When an O atom (bonded to 1 Ga and 2 Zn; to 2 Ga and 1 Zn without the defect; 3.28 Å from the defect) at an O vacancy holding two H (charge 0; as two H on metals; the missing O was bonded to 2 Ga and 1 Zn; nearest metals Ga at 1.8 Å, Zn at 2.0 Å, Zn at 3.0 Å, Zn at 3.1 Å and Ga at 3.2 Å) in a-GaZnO (Ga:Zn = 1:1) is calculated with DFT-r2SCAN (remark: not checked against measurements; a learned potential made the glass; includes a lasting rearrangement of the glass; with the core hole its sign may differ), the ΔEB(O 1s, initial state) with respect to the pristine-film O average is -0.24 eV and the initial-state O 1s core-level shift (CLS) from the same atom's binding energy in the pristine structure is -0.78 eV. When an O atom (bonded to 1 Ga and 3 Zn; 3.37 Å from the defect) at interstitial H (charge -1; as a hydroxyl; nearest metals Ga at 2.3 Å, Zn at 2.4 Å, Zn at 2.6 Å, Zn at 2.7 Å and Zn at 3.0 Å) in a-GaZnO (Ga:Zn = 1:2) is calculated with DFT-r2SCAN (remark: not checked against measurements; a learned potential made the glass; metals trap two of the electrons, and in HSE06 such forms are almost never as stable as charge +1; includes a lasting rearrangement of the glass; without the cell's charged background, about 0.2 eV higher per unit of positive charge; with the core hole its sign may differ), the ΔEB(O 1s, initial state) with respect to the pristine-film O average is 0.12 eV and the initial-state O 1s core-level shift (CLS) from the same atom's binding energy in the pristine structure is 0.03 eV.